First-principles data

ZrVS3Se in P3m1 by r2SCAN+rVV10+SOC → density of states within about 0.2 eV of the Fermi level 0.262 states/eV per atom, largest spin moment on one atom 1.354 μB, largest orbital moment on one atom, in size 0.025 μB
In2Al3As5 in I-4m2 by r²SCAN (remark: without LO-TO splitting) → highest zone-center phonon frequency 375 cm-1
Bi2Hf3P2Ti in P3m1 by rev-vdW-DF2 → density of states within about 0.2 eV of the Fermi level 0.301 states/eV per atom
Ag4CuPt in C2/m by optB86b-vdW (remark: doubtful: it includes the strain energy of another functional's geometry) → formation energy 0.03 eV/atom
Ag2Al2SSe3 in C2 by r²SCAN → highest zone-centre vibration of the computed cell 419.2 cm⁻¹, energy of mixing from AgAlSe2 and AgAlS2 in the I-42d structure 2.759 meV/atom
Ge2SSeTe2 in Pm by r2SCAN+rVV10 → lowest optical phonon at the zone centre (negative if imaginary) 42.65 cm⁻¹
AgAl4Ni3 in Cmmm by SevenNet-l3i5 (machine-learned potential) (remark: doubtful: it relaxed to a cell whose proportions differ from the given one's by over 8%) → lowest optical phonon at the zone centre (negative if imaginary) 57.86 cm⁻¹
NbPt2Zn in P4/mmm by GGA-PBEsol → volume 15.2 Å³/atom
Ni2ScTi in P4/mmm by DFT-LDA → density of states within about 0.2 eV of the Fermi level 0.982 states/eV per atom, mean Fermi velocity 3.183 10⁵ m/s
N2NbY in R-3m by HSE12s+SOC → theoretical band gap 0.00 eV
MgLaPt2Zn2 in P-3m1 by SevenNet-0 (machine-learned potential) → shear modulus (Hill average) 15.48 GPa, Young's modulus (Hill average) 43.88 GPa, elastic constant C11 133.5 GPa, elastic constant C12 108.7 GPa, elastic constant C13 60.23 GPa, elastic constant C33 103.6 GPa
Sc4MoWN8 in F222 by optB88-vdW → hole mass (harmonic mean over directions) 0.958 m_e